1. MnAgSi₂O₆ (C2/c, No. 15): r2SCAN E_f -2.31 eV per atom
2. RuO₅P (P4/n, No. 85): r2SCAN volumetric mass density 4.75 g/cm³, energy relative to competing phases 30 meV atom⁻¹, atomization energy per atom 5.05 eV per atom